Q: What does rev-vdW-DF2 give for the CHCCHCHCC* fragmentation step giving CCHCHCC* + CH* on an Ru(10-11) slab?
A: The dTS(C–C) of the breaking bond is 1.86 Å, the magnitude of the imaginary vibrational wavenumber at the saddle point, slab kept rigid is 310 cm-1, the total net Bader charge of the adsorbed species in the TS geometry is -1.47 e and the zero-point energy correction to the forward activation energy is -0.07 eV.

Task: estimate the HSE06 at r2SCAN's lattice result for C on N's site in Si2N2O in Cmc21 (charge -1, C1 symmetry, atom: the defect's C, with 3 Si as neighbours).
Answer: highest single-atom vibrational wavenumber with all other atoms frozen 1045 cm-1